First-principles data

substitutional Ti on Al sites at the Σ3 (111)[1-10] STGB in CsCl-structured RuAl, segregant areal density 3.24 nm^-2 by r2SCAN + Landauer transport (remark: this method missed its lab check on pure metals' clean boundaries; the solute hardly binds there; the solute's site lies off the boundary plane; may not be converged) => segregation-induced change in GB specific resistance -0.040 fΩ m², area-normalized resistance 1.47 fΩ m², electron reflection coefficient R (mean) 67.1 %, area-normalised Landauer conductance, G/A 0.4570 ×10¹⁵ S/m²
Mg at the (10-13)[1-210] symmetric tilt grain boundary in hcp Ru, substitutional solute on the Ru site, 1.5 atoms nm⁻² by r2SCAN + Landauer transport (remark: this method missed its lab check on pure metals' clean boundaries; may not be converged) => segregation-induced change in GB specific resistance 0.115 fΩ m², area-normalized resistance 0.434 fΩ m², electron reflection coefficient R (mean) 43.3 %, area-normalised Landauer conductance, G/A 0.9987 ×10¹⁵ S/m²